Within r2SCAN, SiGe (F-43m) with P on 3.12% of the Ge sites (7.3×10²⁰ cm⁻³) (ordered alloy, periodic array of neutral dopants, at the undoped r2SCAN lattice) (remark: the same calculation in HSE06 missed its lab check) is found to have a spin–orbit coupling (SOC) correction to the optical mass for rigid-band filling of the pure host to the same electron density of 0.0 %.
Within r²SCAN (VASP), Li occupying an interstitial site at a (111) extrinsic fault in gallium arsenide (#216) (defect charge of +1) (remark: not checked against measurements; uncertain by about 0.005 eV from the potential step across the fault) is found to have a ΔE_seg (most stable site in or adjacent to the polar fault vs. the side where the guest is lower in energy, < 0 if bound) of -0.021 eV.